Simulation summary

Zr at the Σ3 symmetric tilt boundary with (111) boundary plane and [1-10] tilt axis in fcc Al, 1 solute atom per 0.83 nm² | r2SCAN meta-GGA (remark: this method missed its lab check; may depend on the cell's size) | segregation energy at the preferred site with respect to the substitutional position in bulk Al (negative = exothermic): -0.10 eV
cyclo[CH2CH2CH2CH2CH] adsorbed on the mixed Al/Cu termination of θ-CuAl2(101) | rev-vdW-DF2 | shortest C-Al distance (adsorbate C, surface Al): 2.03 Å | d_max(C-C) within the adsorbate: 1.55 Å
bixbyite In2O3 [Ia-3], Al on In's site next to Ga on In's site, charge +1, spin 1/2, on the In site with 6 O at a mean 2.18 Å and the In site with 6 O at a mean 2.19 Å, about C1 symmetry, nucleus: In with 6 O at 2.09 to 2.36 Å, 4.77 Å from the atom with the most spin | r2SCAN on HSE06 geometries (remark: the isotropic part lacks core polarization) | A_iso(¹¹⁵In): -59.3 MHz | ¹¹⁵In dipolar hyperfine coupling T (A∥ = A_iso + 2T): 2.22 MHz
the intermediate in the aqueous oxidation of the Si-Si bond of SiF3-SiH3 (a cluster model of silicon) by H2SO5, 3 further explicit waters, etchant at 1 mol/L, its parts already together, multistep oxidation; at this point: adduct | B3LYP-D4/C-PCM | Si–Si distance to the leaving group: 2.362 Å | interatomic distance between Si and O in the new bond: 1.848 Å | angle between the newly formed bond and the leaving-group bond: 85 degrees